Crystal & System & Theory & Remark & Decimal logarithm of the uptake-rate ratio H:SiGe to SiOCH at 150 °C \\
\hline
Si0.5Ge0.5(100)-(2×1), with one H on each dimer atom versus methylated amorphous SiO2 (a model of SiOCH), with 2.8 Si-CH3 and 1.4 OH per nm² & initial uptake of tricarbonyl(2,3-dimethylbutadiene)ruthenium with no inhibitor, 10 Pa precursor partial pressure & transition-state theory on rev-vdW-DF2//r²SCAN+rVV10 (no better than guessing on published processes) & this method missed its lab check on sticking probabilities; first steps on ideal surfaces, not a film's selectivity; one patch of a glass that a learned potential made; the slab may have a lower form; this approach missed its lab check on selectivity; uptake on H-terminated SiGe may be too low; uptake on SiOCH may be too low & -2.0 \\